DFT results

| compound | system | method | remark | log10 of the net turnover frequency in s⁻¹ at 150 °C, neglecting competing reactions | log10 of the net turnover frequency in s⁻¹ at 250 °C, neglecting competing reactions | log10 of the net turnover frequency in s⁻¹ at 350 °C, neglecting competing reactions |
|---|---|---|---|---|---|---|
| amorphous SiO2 with 4.1 OH per nm² | reaction O-H* + RuCp2 → O-Ru(C5H5)* + CpH (RuCp2 = bis(cyclopentadienyl)ruthenium) at a full inhibitor layer of trimethoxy(propyl)silane (bound by Si(nPr)(OMe)3 + H* → SiC5H13O2* + CH4O; 2.8 per nm²), less one molecule per cell,, 1.45 nm² cell, gas at 10 Pa | transition-state theory on rev-vdW-DF2//r2SCAN+rVV10 | not checked against measurements; one patch of a glass that a learned potential made; the slab has a lower form; with estimated vibrations | -24.1 | -19.6 | -16.6 |